DFT results

We ran DFT-PBEsol on Al substituting for Sn (4-fold site) in SrMg2Sn2 (space group Cmme) (1 in 12) and found that its substitution energy E_sub is 0.59 eV. When gold on the selenium site (site 2 of 2) in orthorhombic selenious anhydride (SeO2) (space group Pmc21) (1 out of 8) is calculated with GW (G0W0 from r²SCAN), the theoretical width of the largest electronic gap close to E_F is 2.246 eV and the theoretical HOMO-LUMO gap is 2.246 eV. When a neutral Al interstitial in In7AlSb8 (space group Amm2) (32-atom cell) is calculated with DFT-r2SCAN, the largest displacement of a host atom is 2.892 Å. When cubic LaPt4In (space group F-43m) is calculated with r²SCAN+rVV10, the average DOS within approximately ±0.4 eV of the Fermi level is 0.419 states/eV per atom. When gallium on the titanium site in monoclinic ZrTiTe4 (space group P2/m) (1 out of 4) is calculated with DFT (LDA) (remark: doubtful: it includes the strain energy of another functional's geometry), the substitution energy E_sub is 2.35 eV. We ran DFT-HSE06 on Ca2LaN2 (space group R-3m) and found that its theoretical energy band gap is 0.00 eV. We ran DFT-r2SCAN on a (111) slab of cubic molybdenum(IV) oxide (MoO2) (space group Fm-3m) (thickness t = 8.5 Å) (remark: doubtful: two programs disagree under PBEsol) and found that its theoretical energy band gap is 1.12 eV. When MgZr2N3 (space group Pnma) is calculated with DFT-PBEsol, the B_0 is 231 GPa. We ran r²SCAN+D3(BJ) on trigonal MgCd2ZnSe4 (11-20) (space group P3m1) (thickness t = 6.3 Å) and found that its theoretical minimum direct band gap is 2.495 eV. When a (110) slab of Mn2FeGe (with a thickness of about 8 Å) is calculated with DFT-HSE06, the magnetization M is 2.48 μB/atom. We ran DFT-r2SCAN on monoclinic Zr4Ir4Fe3Co (space group P2/m) and found that its average volume per atom is 15.8 Å³/atom. We ran DFT-r2SCAN on Hf2ZrVMn2Si4 (space group Cm) and found that its average bond length from Zr to its 8 closest atoms is 2.840 Å and its average bond length from V to its 8 closest atoms is 2.800 Å. When a neutral silicon vacancy in monoclinic CoAlSi (space group P21/m) (36-atom supercell) is calculated with DFT-HSE06 (remark: doubtful: the average over energy may be far from the value at the Fermi level itself, and can even change the other way), the average DOS within approximately ±0.4 eV of the Fermi level is 0.270 states/eV per atom. We ran r²SCAN+rVV10 on hexagonal HfNi3Ge2 (10-10) (space group P63/mmc) (thickness t = 3.5 Å) (remark: doubtful: it includes the strain energy of another functional's geometry) and found that its surface energy is 1.99 J/m². When Ge substituting for Si in MgNi2Si2 (space group I4/mmm) (1 in 10) is calculated with r²SCAN+rVV10, the average DOS within approximately ±0.4 eV of the Fermi level is 0.463 states/eV per atom. We ran DFT-HSE06 on tetragonal KNa2VO4 (100) (space group I-42m) (thickness t = 8.6 Å) and found that its theoretical energy band gap is 4.85 eV.